Computed values

- a regular Si-Si bond near the interface of SiO2 on Si(001) under 1.5% biaxial tension, 1.6 Å into the Si from interface 1, at a site bonded to 1 O + 3 Si: HISS (remark: one site in one model; shallow levels aren't counted) single stable charge state over the full range of E$_{F}$ in the Si gap 0.00 e
- a Si dangling bond (backed by two Si and one O) with added H near the interface of La-doped HfO2/SiO2 on Si(001), 0.4 Å into the Si from interface 4, the lower (001) face of Si against SiO2: HISS (remark: one site in one model; shallow levels aren't counted; a lower structure may be missing) single stable charge state over the full range of E$_{F}$ in the Si gap 0.00 e
- an N vacancy near the interface of Si4O5N2 on Si(001), 1.9 Å into the amorphous Si4O5N2 from interface 2, at a site bonded to 3 Si: r2SCAN (remark: one site in one model; shallow levels aren't counted; the defect moves or rebonds away from this site) single stable charge state over the full range of E$_{F}$ in the Si gap 1 e